First-principles data

Crystal & Space group & Case & Functional & Remark & Result \\
\hline
Ruddlesden-Popper Sr3Fe2O6 & #139 & O self-interstitial (O_i) & r²SCAN+U & may include the filling of a band & O binding energy (one added atom) 0.27 eV \\
NbCuSi & P4/nmm & interstitial O & r2SCAN meta-GGA & - & O binding energy (one added atom) 0.37 eV; lattice volume expansion due to a single oxygen interstitial 9.4 Å^3; ΔM_tot of the cell on adding one O atom 0.00 μB \\
Sr3PbMn4O10 (strontium lead manganese oxide) & #31 & O self-interstitial (O_i) & r²SCAN+U & - & O binding energy (one added atom) 1.31 eV; lattice volume expansion due to a single oxygen interstitial -0.3 Å^3; ΔM_tot of the cell on adding one O atom 0.00 μB; abs(ΔV) for one added O atom 0.3 Å^3 \\
TiRhGe & Pnma & interstitial O & r2SCAN meta-GGA & - & O binding energy (one added atom) 2.09 eV; lattice volume expansion due to a single oxygen interstitial 8.4 Å^3; ΔM_tot of the cell on adding one O atom 0.00 μB \\
Ti8CrB18 (titanium chromium boride) & #191 & O in an interstitial position (O_i) & r2SCAN meta-GGA & - & O binding energy (one added atom) -2.13 eV; lattice volume expansion due to a single oxygen interstitial 11.5 Å^3; ΔM_tot of the cell on adding one O atom 0.32 μB \\
Sr3FeGaO6 (strontium iron gallium oxide) & #63 & O self-interstitial (O_i) & r²SCAN+U & - & O binding energy (one added atom) 0.60 eV; lattice volume expansion due to a single oxygen interstitial 1.2 Å^3; ΔM_tot of the cell on adding one O atom 0.00 μB; abs(ΔV) for one added O atom 1.2 Å^3 \\
Ti2Ge (titanium germanide) & #189 & O in an interstitial position (O_i) & r2SCAN meta-GGA & - & O binding energy (one added atom) 3.90 eV; lattice volume expansion due to a single oxygen interstitial 6.9 Å^3; ΔM_tot of the cell on adding one O atom 0.00 μB \\
Ti-Mo-Sn compound Ti11MoSn6 & #162 & O in an interstitial position (O_i) & r2SCAN meta-GGA & - & O binding energy (one added atom) 3.73 eV; lattice volume expansion due to a single oxygen interstitial 16.7 Å^3; ΔM_tot of the cell on adding one O atom 1.76 μB \\
Sr5Nb2O10 (strontium niobium oxide) & #1 & O self-interstitial (O_i) & r²SCAN+rVV10 & - & O binding energy (one added atom) -0.09 eV; lattice volume expansion due to a single oxygen interstitial 14.9 Å^3; ΔM_tot of the cell on adding one O atom 0.00 μB \\
Ti4GaAs (titanium gallium arsenide) & #187 & O in an interstitial position (O_i) & r2SCAN meta-GGA & - & O binding energy (one added atom) 3.25 eV; lattice volume expansion due to a single oxygen interstitial 14.5 Å^3; ΔM_tot of the cell on adding one O atom 1.15 μB \\
Ti5SiSb3 & #193 & O in an interstitial position (O_i) & r2SCAN meta-GGA & - & O binding energy (one added atom) 1.86 eV; lattice volume expansion due to a single oxygen interstitial 13.6 Å^3; ΔM_tot of the cell on adding one O atom 0.00 μB \\
Ti3Os5Ge2 & R-3m & interstitial O & r2SCAN meta-GGA & may include the filling of a band & O binding energy (one added atom) 0.37 eV \\
FeAs2O4 & #135 & O self-interstitial (O_i) & r²SCAN+U & - & O binding energy (one added atom) 1.07 eV; lattice volume expansion due to a single oxygen interstitial 2.7 Å^3; ΔM_tot of the cell on adding one O atom 0.00 μB; abs(ΔV) for one added O atom 2.7 Å^3 \\
NbAs (niobium arsenide) & #109 & O in an interstitial position (O_i) & r2SCAN meta-GGA & - & O binding energy (one added atom) 2.01 eV; lattice volume expansion due to a single oxygen interstitial 8.8 Å^3; ΔM_tot of the cell on adding one O atom 0.00 μB \\
Ca3SiO5 & #130 & O self-interstitial (O_i) & r2SCAN meta-GGA & - & O binding energy (one added atom) 0.01 eV; lattice volume expansion due to a single oxygen interstitial 22.8 Å^3; ΔM_tot of the cell on adding one O atom 0.00 μB \\
HfSb (hafnium antimonide) & #63 & O in an interstitial position (O_i) & r2SCAN meta-GGA & - & O binding energy (one added atom) 5.08 eV; lattice volume expansion due to a single oxygen interstitial 5.3 Å^3; ΔM_tot of the cell on adding one O atom 0.00 μB \\
Ti5AlSb3 (titanium aluminum antimonide) & #62 & O in an interstitial position (O_i) & r2SCAN meta-GGA & - & O binding energy (one added atom) 3.47 eV; lattice volume expansion due to a single oxygen interstitial 8.7 Å^3; ΔM_tot of the cell on adding one O atom 0.00 μB \\
HfTe (hafnium telluride) & #187 & O in an interstitial position (O_i) & r2SCAN meta-GGA & - & O binding energy (one added atom) 4.07 eV; lattice volume expansion due to a single oxygen interstitial 9.0 Å^3; ΔM_tot of the cell on adding one O atom 0.00 μB \\
tetragonal Ba2YCu3O6 & - & O self-interstitial (O_i) & r2SCAN meta-GGA & - & O binding energy (one added atom) 1.11 eV; lattice volume expansion due to a single oxygen interstitial 0.5 Å^3; ΔM_tot of the cell on adding one O atom 0.00 μB; abs(ΔV) for one added O atom 0.5 Å^3 \\
Sr2ZnO3 (strontium zinc oxide) & #71 & O self-interstitial (O_i) & r2SCAN meta-GGA & may include the filling of a band & O binding energy (one added atom) 0.44 eV \\